| Crystal | Symmetry | System | Theory | Remark | Activation energy for diffusion with a frozen-in vacancy concentration [eV] |
|---|---|---|---|---|---|
| NiAl (nickel monoaluminide) | Pm$\bar{3}$m | vacancy-mediated Be diffusion, substituting for Ni, as a complex with a vacant Ni site | optB86b-vdW on r2SCAN geometries | the same calculation in r2SCAN missed its lab check; an upper bound | 2.27 |